Computed values

unsupported (100) nanosheet comprising 8 cationic layers of t-ZrO₂ (P42/nmc), indexed on a 3.6 × 3.6 × 5.2 Å cell, with 1 HCl taken up on each face per 37 Å² cell | one-shot HSE06 on r2SCAN+rVV10 orbitals and geometries (remark: not checked against measurements) | surface energy (mean of both faces, relative to the crystal and free HCl at 0 K): 0.46 J/m2 | energy relative to the bulk monoclinic (P21/c) phase and free HCl at 0 K: 230.2 meV per cation | energy of the crystal that it was cut from relative to the bulk monoclinic (P21/c) phase: 96.6 meV per cation